Computed values

formula	space group	system	method	formation energy [eV/atom]
VSnS4	P3m1, #156	spins ferromagnetic	DFT (LDA)	-0.7
Rb2InVF6	P-1, #2	-	PBE+U	-2.9
TaPbS2	P6_3/mmc, #194	-	PET-OMat-S (machine-learned potential)	-0.9
TiVGe2	Pmm2	-	DFT-PBE	-0.3